- ε-TaN(10-11) surface reaction TaNI3(ad) + H(ad) → TaNI2(ad) + HI(ad) (N termination): harmonic transition-state theory on r²SCAN+rVV10//rev-vdW-DF2 (remark: the same calculation in rev-vdW-DF2 missed its lab check on barriers; the barrier may be too low, as DFT didn't follow the whole path; the saddle is mainly another motion than the bond's breaking) log10 of the forward rate constant in s⁻¹ at 200 °C, per site at unit coverages -15.2, log10 of the forward rate constant in s⁻¹ at 300 °C, per site at unit coverages -10.1, log10 of the forward rate constant in s⁻¹ at 400 °C, per site at unit coverages -6.5, log10 of the reverse rate constant in s⁻¹ at 300 °C, per site at unit coverages 5.4
- reactant-side complex (gas-phase protolysis, SiH2Cl2 + (CH3)2NNH2 → SiHCl2NHN(CH3)2 + H2), calculated as a singlet: PBE0-D3(BJ)//ωB97X-D3(BJ) (remark: not checked against measurements) ΔH(298 K) relative to separated reactants -35.1 kJ/mol
- non-crystalline Ga2O3, Ga atom (neighbours O at 1.92, 1.97, 1.97, 2.00, 2.01 and 2.12 Å; nearest metal Ga at 2.89 Å; 3.63 Å from the defect) at interstitial H (charge +1; as a hydroxyl; nearest metals Ga at 2.4 Å, Ga at 2.5 Å, Ga at 2.8 Å, Ga at 3.3 Å and Ga at 3.3 Å): LAK on r²SCAN geometries (remark: such values missed their lab check; a learned potential made the glass; includes a lasting rearrangement of the glass) gallium-71 quadrupolar coupling C_Q -11.1 MHz, EFG tensor asymmetry 0.55
- Mo(110) (clean surface), reaction WF6 → WF5* + F*, in-plane cell area 1.12 nm², pressure of the gas 10 Pa: transition-state theory on r²SCAN+rVV10 (remark: this method missed its lab check on sticking probabilities; a higher saddle may lie on the way; a lower path may exist; the adsorbed molecule has a nearly broken bond) activation energy for reaction out of the adsorbed state from the Arrhenius equation at 250 °C 0.68 eV, base-10 logarithm of the Arrhenius A factor for reaction from the adsorbed precursor state in s⁻¹ at 250 °C 12.7, log10 k_fwd (k_fwd in s⁻¹, adsorbed reactant) at 250 °C 6.2, log10 of the forward rate per site in s⁻¹ at 250 °C, ignoring the reverse reaction 4.1